{"compound": "near-interface Si dangling bond with three C back-bonds at nitrided SiO₂ on polar-face 4H-SiC", "system": "0.7 Å into the 4H-SiC from interface 1, the Si face, (0001), of 4H-SiC against nitrided SiO2, total charge +1, reaction: Si-H → bare Si + H on a nearby anion", "method": "r²SCAN", "remark": "one path at one site in one model; the same calculation in HSE06 missed its lab check", "energy of the transition state relative to the neutral passivated site alone and a hole at the valence edge of 4H-SiC [eV]": 1.65, "energy of the final state relative to the neutral passivated site alone and a hole at the valence edge of 4H-SiC [eV]": 0.83}